## MnNb$_{3}$Se$_{6}$ in P6$_{3}$22, neutral niobium vacancy (V$_\text{Nb}$), under Nb-rich growth conditions, lattice site 4f (1/3, 2/3, 0.0)
DFT-r2SCAN results
remark: ends as Mn on Nb's site beside a vacancy of Mn
defect formation enthalpy ΔH$_{f}$: 3.2 eV

## Li4Al3Ge3O12I in P-43n, neutral Ge vacancy, Ge-rich
DFT-r2SCAN results
remark: ends as another defect, in which one Li atom has moved into the empty site
defect formation enthalpy ΔH$_{f}$: 10.4 eV